Compound, Space group, Case, Functional, Remark, Result
FeZnSSe, Cm, -, PBEsol, doubtful, density of states within about 0.4 eV of the Fermi energy 0.734 states/eV per atom
CuBi2O6, P42/mnm, -, r2SCAN, doubtful, density of states within about 0.4 eV of the Fermi energy 0.450 states/eV per atom
VZr, #221, -, PBEsol+SOC, -, density of states within about 0.4 eV of the Fermi energy 1.330 states/eV per atom; highest spin magnetic moment among all atomic sites 1.773 Bohr magnetons
MnFe2CoNi8, #25, -, r2SCAN, -, density of states within about 0.4 eV of the Fermi energy 0.555 states/eV per atom; spin polarization around the Fermi energy -41.25 %; highest spin magnetic moment among all atomic sites 3.614 Bohr magnetons
MoSTe, #216, -, PBE+SOC, -, density of states within about 0.4 eV of the Fermi energy 0.670 states/eV per atom
RhCo11, Pmm2, at 5 GPa, PBEsol, -, density of states within about 0.4 eV of the Fermi energy 1.073 states/eV per atom; spin polarization around the Fermi energy -29.79 %; highest spin magnetic moment among all atomic sites 1.639 Bohr magnetons
ZrSi5C5Sn, #143, -, PBE, -, density of states within about 0.4 eV of the Fermi energy 0.244 states/eV per atom
NbW3S6Se2, #156, -, LDA, -, density of states within about 0.4 eV of the Fermi energy 0.193 states/eV per atom
Y-123 (YBa2Cu3O7), -, "+1% biaxial strain in (001), no Poisson relaxation", r²SCAN+D3(BJ), -, density of states within about 0.4 eV of the Fermi energy 0.265 states/eV per atom
BaSr2Ru3O9, #65, (100)-plane biaxial strain: -1.5%, PBE, -, density of states within about 0.4 eV of the Fermi energy 0.564 states/eV per atom; spin polarization around the Fermi energy -3.08 %; strain energy 5.654 meV per atom; avg. in-plane stress (+ = tension) -4.403 GPa
Ni2Si, Pnma, -, PBEsol, -, density of states within about 0.4 eV of the Fermi energy 0.416 states/eV per atom
BiGa3Al2N6, #156, -, PBE+D3(BJ), doubtful, density of states within about 0.4 eV of the Fermi energy 0.211 states/eV per atom
WTiMo2Te8, #8, -, LDA, -, density of states within about 0.4 eV of the Fermi energy 0.450 states/eV per atom
ordered MnGa0.6Al0.4, #12, antiferromagnetic order between adjacent (010) planes, PBEsol, -, density of states within about 0.4 eV of the Fermi energy 0.770 states/eV per atom; highest spin magnetic moment among all atomic sites 2.826 Bohr magnetons
Ru5Ni3Ge4, #25, -, r2SCAN, -, density of states within about 0.4 eV of the Fermi energy 0.847 states/eV per atom
Y5Si3C, #193, "+3.6% [1-100] uniaxial strain, lateral dimensions fixed", PBE, "doubtful: the average over energy may be far from the value at the Fermi level itself, and can even change the other way", density of states within about 0.4 eV of the Fermi energy 0.580 states/eV per atom